Computed values

## ordered Mg0.5Cd0.5SiP2 (I-4)
the study of doping limits (r²SCAN, against HSE06's band edges) results
p-type dopability limit above the valence band edge: 0.25 eV
n-type dopability limit below the conduction-band minimum (CBM): -0.21 eV

## KHo(CO3)2 (C2/c)
the study of doping limits (r²SCAN, against HSE06's band edges) results
p-type dopability limit above the valence band edge: 0.89 eV

## TiTaSbO6 (Cc)
the study of doping limits (r²SCAN, against HSE06's band edges) results
p-type dopability limit above the valence band edge: 2.02 eV
n-type dopability limit below the conduction-band minimum (CBM): 1.12 eV

## BiSnTe3 (P-31m)
the study of doping limits (r²SCAN+rVV10, against HSE06's band edges) results
p-type dopability limit above the valence band edge: -0.33 eV

## ZnGeTeO6 (P321)
the study of doping limits (r²SCAN, against HSE06's band edges) results
p-type dopability limit above the valence band edge: 2.01 eV
n-type dopability limit below the conduction-band minimum (CBM): 0.38 eV

## ordered CdTe0.2S0.8 (I-4)
the study of doping limits (r²SCAN+rVV10, against HSE06's band edges) results
p-type dopability limit above the valence band edge: 0.07 eV
n-type dopability limit below the conduction-band minimum (CBM): -0.72 eV

## CdBe4Te5 (I-4)
the study of doping limits (r²SCAN+rVV10, against HSE06's band edges) results
p-type dopability limit above the valence band edge: -0.71 eV
n-type dopability limit below the conduction-band minimum (CBM): 0.90 eV
minimum of the electron and hole doping limits: -0.71 eV

## Ag2Zn2TeO6 (C2/m)
the study of doping limits (r²SCAN, against HSE06's band edges) results
p-type dopability limit above the valence band edge: 1.36 eV

## Cu2GeSeS2 (Cc)
the study of doping limits (r²SCAN, against HSE06's band edges) results
p-type dopability limit above the valence band edge: -0.43 eV
n-type dopability limit below the conduction-band minimum (CBM): 0.189 eV

## Cs2TeO4 (cesium tellurate) (Pnma)
the study of doping limits (r²SCAN, against HSE06's band edges) results
p-type dopability limit above the valence band edge: 2.61 eV

## sulvanite-type copper tantalum selenide (P-43m)
the study of doping limits (r²SCAN, against HSE06's band edges) results
p-type dopability limit above the valence band edge: -0.52 eV
n-type dopability limit below the conduction-band minimum (CBM): 0.71 eV

## ordered Cd0.2Zn0.8Te0.8S0.2 (I-4)
the study of doping limits (r²SCAN+rVV10, against HSE06's band edges) results
p-type dopability limit above the valence band edge: -0.34 eV
n-type dopability limit below the conduction-band minimum (CBM): 0.24 eV
minimum of the electron and hole doping limits: -0.34 eV

## AgCd2AlTe4 (I-42m)
the study of doping limits (r²SCAN+rVV10, against HSE06's band edges) results
p-type dopability limit above the valence band edge: 0.37 eV
n-type dopability limit below the conduction-band minimum (CBM): 0.66 eV

## Ga3O3N (Imm2)
the study of doping limits (r²SCAN+rVV10, against HSE06's band edges) results
p-type dopability limit above the valence band edge: 2.59 eV
n-type dopability limit below the conduction-band minimum (CBM): -0.15 eV

## CaTi2SnO6 (Pmc21)
the study of doping limits (r²SCAN, against HSE06's band edges) results
p-type dopability limit above the valence band edge: 0.63 eV
n-type dopability limit below the conduction-band minimum (CBM): 1.09 eV

## Ga2GeTe (I-42d)
the study of doping limits (r²SCAN+rVV10, against HSE06's band edges) results
p-type dopability limit above the valence band edge: -0.18 eV
n-type dopability limit below the conduction-band minimum (CBM): 0.407 eV

## CuCd2GaTe4 (I-4)
the study of doping limits (r²SCAN+rVV10, against HSE06's band edges) results
p-type dopability limit above the valence band edge: 0.08 eV
n-type dopability limit below the conduction-band minimum (CBM): 0.50 eV
higher of the two doping limits, each measured into the gap from its band edge: 0.50 eV

## ZnBeTe2 (I-42d)
the study of doping limits (r²SCAN, against HSE06's band edges) results
p-type dopability limit above the valence band edge: -0.71 eV
n-type dopability limit below the conduction-band minimum (CBM): 0.91 eV
minimum of the electron and hole doping limits: -0.71 eV

## ordered Mg0.2Hg0.8Te (I-4)
the study of doping limits (r²SCAN+rVV10, against HSE06's band edges) results
p-type dopability limit above the valence band edge: -0.10 eV
n-type dopability limit below the conduction-band minimum (CBM): -0.28 eV

## MgCdTe2 (I-42d)
the study of doping limits (r²SCAN+rVV10, against HSE06's band edges) results
p-type dopability limit above the valence band edge: 0.13 eV
n-type dopability limit below the conduction-band minimum (CBM): 0.12 eV

## K2ZnSiTe4 (I-42m)
the study of doping limits (r²SCAN+rVV10, against HSE06's band edges) results
p-type dopability limit above the valence band edge: 0.13 eV
n-type dopability limit below the conduction-band minimum (CBM): 0.31 eV
minimum of the electron and hole doping limits: 0.13 eV

## ordered Mg0.25Cd0.25Zn0.5Te (I-4)
the study of doping limits (r²SCAN, against HSE06's band edges) results
p-type dopability limit above the valence band edge: -0.17 eV
n-type dopability limit below the conduction-band minimum (CBM): 0.16 eV
minimum of the electron and hole doping limits: -0.17 eV

## Cu2SiTe3 (Cc)
the study of doping limits (r²SCAN, against HSE06's band edges) results
p-type dopability limit above the valence band edge: -0.70 eV
n-type dopability limit below the conduction-band minimum (CBM): 0.52 eV

## SbB3O6 (C2)
the study of doping limits (r²SCAN, against HSE06's band edges) results
p-type dopability limit above the valence band edge: 0.66 eV

## PbSO3 (lead sulfite) (P21/m)
the study of doping limits (r²SCAN, against HSE06's band edges) results
p-type dopability limit above the valence band edge: 1.11 eV

## AlSiCN (Pmc21)
the study of doping limits (r²SCAN, against HSE06's band edges) results
p-type dopability limit above the valence band edge: 0.42 eV
n-type dopability limit below the conduction-band minimum (CBM): 0.662 eV

## CdZn3Se4 (I-42m)
the study of doping limits (r²SCAN, against HSE06's band edges) results
p-type dopability limit above the valence band edge: -0.36 eV
n-type dopability limit below the conduction-band minimum (CBM): -0.34 eV

## YAlSe3 (P21/c)
the study of doping limits (r²SCAN+rVV10, against HSE06's band edges) results
p-type dopability limit above the valence band edge: 0.21 eV
n-type dopability limit below the conduction-band minimum (CBM): 0.29 eV

## Cd3ZnTe4 (I-42m)
the study of doping limits (r²SCAN+rVV10, against HSE06's band edges) results
p-type dopability limit above the valence band edge: -0.34 eV
n-type dopability limit below the conduction-band minimum (CBM): -0.09 eV
minimum of the electron and hole doping limits: -0.34 eV

## ordered HgTe0.25S0.75 (Pmn21)
the study of doping limits (r²SCAN+rVV10, against HSE06's band edges) results
p-type dopability limit above the valence band edge: 0.07 eV

## Sc2Te3 (scandium(III) telluride) (Fddd)
the study of doping limits (r²SCAN+rVV10, against HSE06's band edges) results
p-type dopability limit above the valence band edge: -0.34 eV
n-type dopability limit below the conduction-band minimum (CBM): -0.63 eV
minimum of the electron and hole doping limits: -0.63 eV

## rock salt thallium iodide
the study of doping limits (r²SCAN+rVV10, against HSE06's band edges) results
p-type dopability limit above the valence band edge: -0.71 eV